Calculated properties

ωB97M-V/SMD//B3LYP-D4 with no outer waters run on [Hf(C2F3O2)(OH)3(H2O)2]⁰(aq), distorted octahedral, singlet, ligand bound by 1 carboxyl O; ligand, in any protonation state: trifluoroacetate finished: Wiberg bond index (WBI) for Hf–O(carboxyl) = 0.39, lowest Hf–OH WBI = 0.85, WBI_max(Hf–OH) = 0.87, smallest Hf–O(water) Wiberg bond index (WBI) = 0.29, highest WBI among the Hf–H2O bonds = 0.34